First-principles data

CdTe, vacancy–H complex (Vac_Cd–H_i), charge -1, atom: Te with 3 Cd at 2.78 to 2.79 Å, 2.6 Å from the defect by HSE06 ΔSCF on r²SCAN geometries (remark: such values missed their lab check, which had only other elements) -> Te 3d core-level shift relative to the perfect crystal -0.73 eV
AlSb, Mn-on-Al substitution, defect charge -1, spin moment 5 μB, phonon-electron scattering not included by r²SCAN + T-matrix and Boltzmann transport (remark: this method missed its lab check on dopants that give free carriers; the defect's scattering is probably a little low; leaves out scattering by the defect's spin or reorientation) -> defect concentration for a 10% reduction in lattice thermal conductivity at room temperature 6.9e+18 cm^-3, defect concentration for a 50% reduction in lattice thermal conductivity at room temperature 1e+20 cm^-3
β-Ga2O3 (#12), Ca–F complex (Ca_Ga–F_O), charge 0, on the O site with 3 Ga at 1.84 to 1.94 Å and the Ga site with 6 O at 1.94 to 2.07 Å, atom: Ca with 5 O at 2.15 to 2.31 Å and 1 F at 2.25 Å, part of the defect by HSE06 ΔSCF on r²SCAN geometries (remark: such values missed their lab check, which had only other elements) -> Ca 2p core-level shift with respect to Ca_Ga in the -1 charge state 0.88 eV
gas-phase reaction Hf(CH3O)(MeCp)2(CH3) + cyclo[OSiH2OSiH2OSiH2] → Hf(OSiH2OSiH2OSiH2OCH3)(MeCp)2(CH3), second reactant: a molecular model of a siloxane ring of three Si; surface modeled: silica by ωB97X-D3(BJ) -> length of the reacting Hf–O bond in the first reactant 1.95 Å, Mayer bond order of the reacting Hf-O bond in the first reactant 1.03, q_Hirshfeld(Hf) in the first reactant 0.56 e, r(Si-O) for the reacting bond of reactant 2 1.64 Å, Mayer's bond order for the reacting silicon-oxygen bond in the second-listed reactant 1.11, Si Hirshfeld charge (reaction site, second reactant) 0.51 e
[MoO3(C6H5O3)(OH)]²⁻ dianion in the aqueous phase, octahedral, singlet, ligand bound by 1 carbonyl O and 1 phenolic O; ligand, in any protonation state: maltolate by ωB97M-V/SMD//B3LYP-D4 with 12 explicit outer waters -> net intrinsic atomic orbital charge of the outer-sphere water molecules -0.57 e
CO2* dissociation to CO* + O* on the (110) face of Al-terminated D0₂₃ (ZrAl3-type) ZrAl3 by r²SCAN+rVV10//rev-vdW-DF2 (remark: not checked against measurements) -> reaction energy E_rxn, non-interacting separate adsorbates -1.18 eV
IrCl(CO)3 adsorbed on Si-terminated IrSi(011) (axes b < a < c) precovered with 19.1 Ir per nm², 1.57 nm² cell by rev-vdW-DF2 (remark: an adsorbed state may be short-lived; it may split as it lands) -> shortest bond from adsorbate Ir to surface Ir 2.71 Å, shortest adsorbate-to-substrate C–Ir bond distance 1.95 Å, shortest adsorbate-to-substrate Cl–Ir bond distance 2.30 Å, largest Ir-C bond length inside the adsorbate 2.08 Å, largest C-O bond length inside the adsorbate 1.19 Å, Ir-Cl bond length of the adsorbed species 2.51 Å
ligand-exchange pathway from ScBr3 + Ga(CH3)3 to Sc(CH3)Br2 + Ga(CH3)2Br in the gas phase by ωB97X-D3(BJ) -> r_Sc–C (new bond in product 1) 2.13 Å, Mayer bond order of the new Sc-C bond in the first product 1.09, net atomic charge of Sc in the first product by Hirshfeld partitioning 0.67 e, Ga-Br distance (new bond, second product) 2.31 Å, Mayer bond order of the second product's new gallium–bromine bond 1.02, Hirshfeld charge on Ga in the second product 0.50 e